DFT results

chalcopyrite AgAlSe2 (space group I-42d, #122), +1.5% biaxial strain parallel to (110) | GGA-PBE | strain energy per atom 2.930 meV atom⁻¹ | average in-plane normal stress (+ tensile, − compressive) 1.246 GPa